Calculated properties

| formula | space group | system | functional | remark | surface energy [J/m2] |
|---|---|---|---|---|---|
| (110) CuLaO3 surface | Pm-3m, no. 221 | - | r²SCAN | - | 1.19 |
| Co2Pd14S7 | P-43m | (100) surface | r²SCAN | - | 1.18 |
| Na7VO6 | P42/nnm | (101) surface | r²SCAN | may be polar | 0.51 |
| (001) AlCMn2Re surface | P4/mmm, no. 123 | - | r²SCAN | - | 2.29 |